Ru(0001) bearing 4.0 terrace Cl per nm², etch step *RuO3 + *Cl → RuO3Cl(g) (the Ru is an adatom, and takes Cl from the terrace), 1.01 nm² cell
functional: r2SCAN+rVV10
remark: a structure isn't fully relaxed
Ru-Cl separation at the saddle point (bond formed in the reaction): 2.49 Å
Ru-Cl separation at the saddle point (bond broken in the reaction): 3.04 Å
lower bound on the imaginary frequency of the transition state: 78 cm⁻¹